First-principles data

compound; symmetry; system; theory; remark; result
amorphous HfO2 with 6.7 OH per nm²; -; "reaction O-H* + Hf(NMe2)4 → O-Hf(NMe2)3* + HNMe2 (Hf(NMe2)4 = tetrakis(dimethylamido)hafnium) at a full inhibitor layer of trimethoxy(propyl)silane (bound by Si(nPr)(OMe)3 + H* → SiC5H13O2* + CH4O; 2.5 per nm²), 1.19 nm² cell, gas at 10 Pa"; transition-state theory on rev-vdW-DF2//r2SCAN+rVV10; "not checked against measurements; an unconfirmed saddle; one patch of a glass that a learned potential made; with estimated vibrations"; "Arrhenius E_a of the reaction from the adsorbed state at 250 °C 2.76 eV; log k (base 10, k in s⁻¹) for the surface reaction from the adsorbed state at 250 °C -16.7; log10(k_−1/s⁻¹) for the reverse step at 250 °C 5.1; log10 of the reactive sticking coefficient at 250 °C -31.3"
the gas-phase dissociative electron attachment e⁻ + GaF(NH2) → Ga(NH2) + F⁻; -; -; r2SCAN-D4//ωB97X-D3(BJ); not checked against measurements; E_th (thermochemical, 0 K) 0.40 eV
C₂H₄ adsorbed on H-terminated Si(100)-(2×1) with one H per dimer atom; -; coverage 0.85 per nm², reacted: C2H5 (with H from the surface, on Si); HSE06-D3//r2SCAN+rVV10; "not checked against measurements; other products may be lower"; adsorption energy of the reacted state relative to the gas-phase molecule (negative if exothermic) -1.77 eV
KAu₅; #191; r2SCAN structure; r2SCAN; -; average Fermi velocity 10.9 ×10⁵ m/s
Ge–Ge oxidation by H₂O₂(aq) in the Ge(GeH₃)F₂-GeH₃ cluster model of Ge; -; 3 further explicit waters, etchant at 1 mol/L, multistep oxidation; r2SCAN-D4/SMD//B3LYP-D4; "this method missed its lab check; ωB97M-V's barriers for Ge and SiGe are far above those from measured etch rates"; "activation free energy at 25 °C (largest rise from the reactants or any earlier minimum) 69.1 kJ/mol; log10 of the reaction rate per bond in 1/s from the Eyring equation at 25 °C with 1 M etchant 0.7"
bixbyite In2O3; Ia-3; Si on In's site next to interstitial O, in its lowest form at each charge; HSE06; not checked against measurements; "ΔE_f (q = +1, E_F = E_VBM) at a hydrostatic volume change ΔV/V_0 = -1.5% -63 meV; ΔE_f (q = +1, E_F = E_VBM) at a hydrostatic volume change ΔV/V_0 = +1.5% 52 meV; change in defect formation energy at -2% biaxial strain in the (001) plane, most favorable orientation, charge state +1, Fermi level at the VBM -136 meV; change in defect formation energy at +2% biaxial strain in the (001) plane, most favorable orientation, charge state +1, Fermi level at the VBM 43 meV; change in defect formation energy at -1% strain under uniaxial stress along [110] for charge state +1, most favorable orientation, Fermi level at the VBM -57 meV; change in defect formation energy at +1% strain under uniaxial stress along [110] for charge state +1, most favorable orientation, Fermi level at the VBM -40 meV"
InGaZnO₄ (amorphous); -; "O atom (bonded to 2 In, 1 Ga and 1 Zn; 3.62 Å from the defect) at interstitial H (charge -1; as a hydroxyl; nearest metals Zn at 2.2 Å, Zn at 2.4 Å, In at 2.8 Å, Ga at 2.9 Å and Zn at 3.1 Å)"; HSE06 on r2SCAN geometries; "such values missed their lab check; a learned potential made the glass; metals trap two of the electrons, and in HSE06 such forms are almost never as stable as charge +1; includes a lasting rearrangement of the glass"; nuclear quadrupole coupling constant C_Q of ¹⁷O -2.72 MHz
amorphous MoO3 with 4.1 OH per nm² (a model of molybdenum's native oxide); -; "reaction [C4H9O3P]H* + MoO2Cl2 → [C4H9O3P]MoO2Cl* + HCl at a full inhibitor layer of butylphosphonic acid (bound by BuPO3H2 + OH* → PC4H10O3* + H2O; 3.4 per nm²), 1.46 nm² cell, gas at 10 Pa"; transition-state theory on rev-vdW-DF2//r2SCAN+rVV10; "not checked against measurements; a chelated product may be lower; from a constrained structure, not a true saddle; one patch of a glass that a learned potential made; with estimated vibrations"; log10(k_−1/s⁻¹) for the reverse step at 400 °C 10.8
5-layer stack of WSe2 in AbA BaB AcA CaC AcA stacking; -; sites lettered from the bottom, anions in capitals; rev-vdW-DF2 with spin-orbit coupling; not checked against measurements; "site-averaged electrostatic potential difference φ_2 − φ_1 (layers indexed bottom to top) 8.8 mV; site-averaged electrostatic potential difference φ_3 − φ_2 (layers indexed bottom to top) -50.9 mV; site-averaged electrostatic potential difference φ_4 − φ_3 (layers indexed bottom to top) -1.4 mV; site-averaged electrostatic potential difference φ_5 − φ_4 (layers indexed bottom to top) -9.3 mV"
a-SiO₂ slab with 4.1 surface OH per nm²; -; "H2O adsorbed on a full inhibitor layer of 2,2,6,6-tetramethyl-3,5-heptanedione (enol) (bound by Hthd + OH* → C11H19O2* + H2O; 1.4 per nm²), 1.45 nm² cell, gas at 10 Pa"; transition-state theory on rev-vdW-DF2//r2SCAN+rVV10; "r2SCAN+rVV10 missed its lab check on layers' densities and losses; one patch of a glass that a learned potential made; the reference surface relaxed to a lower form; the slab has a lower form"; log10 θ_eq of the intact molecule at 250 °C, neglecting reactions -7.9
hexagonal WC; #187; -; PBEsol + Boltzmann transport; the same calculation in r2SCAN missed its lab check; "EMFP at 295 K, ∥ a (ρλ product / phonon-limited resistivity) 21.9 nm; electron mean free path λ along c at 295 K, from the ρλ product and the phonon-limited resistivity 25.4 nm; λ_e along a (current-weighted, T = 295 K) 24.7 nm; λ_e along c (current-weighted, T = 295 K) 27.8 nm"
Ga-P hydrolysis step in acidic wet etching of GaP (modeled by the Ga(OH)₂(H₂O)-PH₂ cluster) with aqueous H₃O⁺; -; 4 further explicit waters, etchant at 1 mol/L, hydrolysis; ωB97M-V/SMD//B3LYP-D4; "this method missed its lab check; includes the metal's uptake of water; the metal may hold too few waters"; "Gibbs energy change ΔG for forming the prereaction complex from the separated reactants at 25 °C -23.5 kJ/mol; ΔG‡ of the first step (H transfer) measured from the separated reactants at 25 °C 47.0 kJ/mol; Gibbs free energy of the intermediate (bond intact, no new ligand other than water on the metal) relative to the separated reactants at 25 °C 3.7 kJ/mol; free energy of the product complex with respect to the isolated reactants at 25 °C -20.6 kJ/mol"